Computed values

| crystal | symmetry | method | result |
|---|---|---|---|
| FeV$_{12}$Ge$_{3}$ | Pmmm | DFT-r2SCAN | states at the Fermi level 0.99 per eV per atom |
| SnHg$_{2}$Rb$_{2}$Br$_{8}$ | C2/m | r²SCAN+rVV10 | mean Bader charge (Rb) 0.86 e; mean Bader charge (Hg) 0.70 e; mean Bader charge (Sn) 1.16 e; mean Bader charge (Br) -0.53 e |
| Ga$_{2}$Pd$_{7}$La$_{3}$ | I4/mmm | DFT-r2SCAN | mean interband ε2 from 800 to 2500 nm 28 |
| FeMg$_{2}$BiO$_{6}$ | R3 | DFT-HSE06 | computed least direct gap 2.60 eV; computed band gap with spin-orbit coupling 2.62 eV |
| Ga$_{4}$Ni$_{13}$Sc$_{6}$ | Im$\bar{3}$m | DFT-r2SCAN | electrons per atom (filled shells, Ga 4p) 2.6; band centre from the Fermi level (filled shells, Ga 4p) -3.67 eV |
| NiBO3 | R-3c | DFT-HSE06 | computed gap of one spin 4.35 eV |
| C$_{24}$H$_{32}$N$_{8}$O$_{6}$S$_{2}$ | P$\bar{1}$ | r²SCAN+rVV10 shifted to the HSE06 gap | refractive index at long wavelengths 1.72; electronic permittivity 2.96; refractive index at 589 nm 1.76; birefringence at long wavelengths 0.208; birefringence at 589 nm 0.246; Abbe number 23 |
| TlPdSm | P$\bar{6}$2m | DFT-r2SCAN | field gradient Vzz (Tl) -17.6 ×10²¹ V/m²; field gradient's asymmetry (Tl) 0.15 |
| Sr2CaBN3 | P4/mmm | DFT-r2SCAN | formation energy -1.14 eV/atom |
| AuPtHf | P4/mmm | DFT-r2SCAN | resistivity times mean free path along worst axis 26.0 ×10⁻¹⁶ Ω m² |
| HfFr$_{4}$S$_{4}$ | I$\bar{4}$2m | r²SCAN+rVV10 | nearest neighbours (Hf–S) 2.39 Å; nearest neighbours (Fr–S) 3.58 Å |
| GaNi$_{4}$Sc | Cmmm | DFT-r2SCAN | plasma frequency 3.94 eV; rms Fermi velocity 3.80 ×10⁵ m/s; resistivity times mean free path 13.0 ×10⁻¹⁶ Ω m²; lowest plasma frequency 3.81 eV; highest plasma frequency 4.11 eV; resistivity times mean free path along best axis 11.8 ×10⁻¹⁶ Ω m² |
| TaNb3In2C2 | P3m1 | DFT-r2SCAN | elastic constant (C11) 307 GPa; elastic constant (C12) 81.4 GPa; elastic constant (C13) 122 GPa; elastic constant (C33) 293 GPa; elastic constant (C44) 114 GPa; elastic constant (C14) 0.1 GPa |
| Cs2CeSm2S6 | C2/m | r²SCAN+rVV10 | electrons per atom (filled shells, Cs 5p) 6.0; band centre from the valence band top (filled shells, Cs 5p) -7.48 eV; electrons per atom (filled shells, Ce 5d) 2.1; electrons per atom (filled shells, Ce 4f) 1.0; band centre from the valence band top (filled shells, Ce 4f) -0.49 eV; electrons per atom (filled shells, Sm 5d) 1.8 |
| YEuLi$_{2}$F$_{8}$ | I$\bar{4}$ | r²SCAN shifted to the HSE06 gap | onset of direct absorption at 1 per μm 5.43 eV; computed onset above band gap 0.00 eV; onset of direct absorption at 10 per μm 11.68 eV; direct absorption at 589 nm 0.00 per μm; efficiency of an ideal solar cell 0.5 μm thick by direct absorption 0.0 % |
| MgZrRuRh | F-43m | DFT-r2SCAN | nearest neighbours (Mg–Rh) 2.75 Å; nearest neighbours (Mg–Ru) 2.75 Å; nearest neighbours (Zr–Ru) 2.75 Å |